Formula  Symmetry  Case  Functional  Remark  Result
RbLaRu4As4  P4/mmm, no. 123  -  DFT (r2SCAN)  -  formation energy -0.68 eV per atom
Ba2HgSe2  P4/nmm, no. 129  -  r2SCAN+rVV10  -  volume 33.8 Å³/atom
Ca5Si4B30  Cmmm, no. 65  -  DFT (r2SCAN)  -  crystallographic density Dx 2.42 g/cc; ΔE vs. competing phases 38 meV atom⁻¹; crystal binding energy relative to isolated atoms 5.90 eV per atom; density of states at the Fermi energy 0.03 per eV per atom
Ac3Ta3N8  P4/mbm, no. 127  -  DFT (r2SCAN)  -  formation energy -1.55 eV per atom
NaSr4O4F  I4/m  (310) surface  DFT (PBEsol)  -  E_vac − E_VBM 3.59 eV
Hf2Ta4Al7  R-3m  -  DFT (r2SCAN)  -  formation energy -0.39 eV per atom
Ir4SiTe7  R3  (10-11) surface, slab: large  BEEF-vdW, on RPBE's structures  -  E_ads(H) from BEEF-vdW -0.61 eV; E_ads(O) from BEEF-vdW 0.56 eV; difference in adsorption energies ΔE_ads(H) − ΔE_ads(O) at the BEEF-vdW level -1.16 eV
Cs5HgCl4  P4/mmm, no. 123  -  r2SCAN+rVV10  -  B0 18 GPa
Gd3Y5O12  P1, no. 1  -  a search for hops corrected in HSE06 (with a learned potential, which alone relaxed some or all structures)  here with no correction for the supercell's size  HSE06 migration energy for vacancy-mediated O diffusion along the most favorable pathway 0.90 eV
Sc2Th3N6  C2/m, no. 12  -  hybrid DFT (HSE06)  -  calculated band gap 2.04 eV
RbCu2VS4  Ama2, no. 40  -  DFT (r2SCAN)  -  formation energy -0.99 eV per atom
Tl3AsSe3(01-12)  R3m, no. 160  -  r2SCAN+rVV10  -  surface energy 0.30 J m-2
LuAg4Sc3S8  R3m, no. 160  -  derived from HSE06, and from the study of doping limits (r2SCAN, against HSE06's band edges)  -  width of the Fermi-level window between the doping limits 0.58 eV
Rh2Ir2Cu  R-3m, no. 166  -  DFT (r2SCAN)  -  volume 13.6 Å³/atom
KNa2Ba2H5Br2  I4/mmm  -  HSEsol  -  formation energy -0.92 eV per atom
Li2SnO3  Fddd, no. 70  -  DFT (r2SCAN)  -  volume 9.9 Å³/atom
Li3Ta8Ir8Al3Sn5  Pmm2, no. 25  -  DFT (r2SCAN)  -  magnetization M 0.00 μB/atom
Ba2O(O2)  P4/nmm, no. 129  -  DFT (r2SCAN)  -  crystallographic density Dx 5.74 g/cc; crystal binding energy relative to isolated atoms 4.86 eV per atom
orthorhombic BeSiN2  -  -  hybrid DFT (HSE06)  -  calculated band gap 6.51 eV
Bi3VMoSiO12  P1, no. 1  -  DFT (r2SCAN)  -  magnetization M 0.00 μB/atom
ScGa3Al2  P-4m2, no. 115  -  DFT (r2SCAN)  -  volume 18.0 Å³/atom
FeGa3  P42/mnm  -  hybrid DFT (HSE06)  -  calculated minimum vertical gap between the valence and conduction bands 1.54 eV; calculated energy gap including spin-orbit interaction 0.94 eV
K7LaRhTa7O24  R3m, no. 160  -  DFT (r2SCAN)  -  shear modulus of elasticity 117 GPa; modulus of elasticity 291 GPa
La3Zn3As3N2(012)  Pmmn, no. 59  -  DFT (r2SCAN)  -  r2SCAN molecular adsorption energy of CH4 -0.23 eV
Sn3Nb4O16  C2, no. 5  ion: Cu, by: interstitial, directions: 1  HSE06 (on a learned potential's structures, which DFT didn't relax again where its forces were small, with any size correction from that potential's own relaxations, and in HSE06's lattice)  here with no correction for the supercell's size  lowest barrier to long-range interstitial Cu migration with the HSE06 hybrid functional 2.57 eV
Li4Cu2SbAsS8  P-4, no. 81  -  DFT (r2SCAN)  -  B0 43 GPa
BaFeSi4O10  P4/ncc, no. 130  -  r2SCAN+U  -  formation energy -3.00 eV per atom
ZnSc4Ga2SnS12  P21  -  DFT (r2SCAN)  -  formation energy -1.44 eV per atom
NaNi2CoO6  Cm, no. 8  -  r2SCAN+U+rVV10  -  crystallographic density Dx 4.42 g/cc; ΔE vs. competing phases 13 meV atom⁻¹
Ta3IrGe2C  Fd-3m, no. 227  -  DFT (r2SCAN)  -  calculated band gap 0.00 eV
NiHfO3  R3c, no. 161  -  hybrid DFT (HSE06)  -  volume 11.2 Å³/atom
Zr6Al4N3  Cmcm, no. 63  -  DFT (r2SCAN)  -  B0 155 GPa